First-principles data

(11-20)-oriented TaCrAlC surface [P-6m2], 7.4 Å thick film by DFT-HSE06 (remark: doubtful: it includes the strain energy of another functional's geometry) -> surface energy per unit area 2.5 J m⁻²
KCuH$_2$ [C2/m], neutral Cu-site vacancy (VCu), periodic cell with 32 atoms by DFT-r2SCAN -> average outward relaxation of the first-neighbor shell around the defect 0.272 Å, maximum host-atom displacement Δr$_{max}$ 0.413 Å